r2SCAN on HSE06 geometries predicts that the (H(i)–v(Ga)) defect complex in wurtzite GaN (charge +1, spin 3/2, about Cs symmetry, nucleus: Ga with 4 N at 1.93 to 1.94 Å, 1.94 Å from the atom with the most spin, mean of 2 alike, the lower in isotropic coupling's size of 2 such) (remark: a state with opposed spins is lower; the ground state is unsure) has a quadrupole coupling eQVzz/h of ⁶⁹Ga of 10.5 MHz and a net spin on the atom (in its Voronoi cell) of -0.006 electrons. hybrid DFT (HSE06) gives the (Si(Ga)–Li(Zn)) defect complex in Ga1 In1 O4 Zn1 (space group #10) (Ga and Zn ordered in rows, charge +1, spin 1/2, about C1 symmetry, nucleus: Ga with 5 O at 1.87 to 2.08 Å, 1.92 Å from the atom with the most spin) a quadrupole coupling eQVzz/h of ⁶⁹Ga of 13.7 MHz, a field-gradient asymmetry η of 0.58, a net spin on the atom (in its Voronoi cell) of -0.011 electrons, a net s spin on the atom (in its PAW sphere) of -0.005 electrons and a net p spin on the atom (in its PAW sphere) of -0.010 electrons. DD-PBE0 on HSE06 geometries predicts that F on O's site next to N on O's site in β-Ga2O3 (space group C2/m) (charge +1, spin 1/2, on the O site with 3 Ga at a mean 1.91 Å and the O site with 3 Ga at a mean 1.87 Å, about C1 symmetry, nucleus: Ga with 3 O at 1.83 to 1.86 Å and 1 N at 1.89 Å, 1.89 Å from the atom with the most spin) has a quadrupole coupling eQVzz/h of ⁶⁹Ga of 14.6 MHz and a net spin on the atom (in its Voronoi cell) of -0.001 electrons.